Calculated properties

crystal & space group & method & energy of formation [eV per atom] \\
\hline
Sn2Cs2BrCl5 & I4/mmm, tetragonal & DFT-PBEsol & -1.46 \\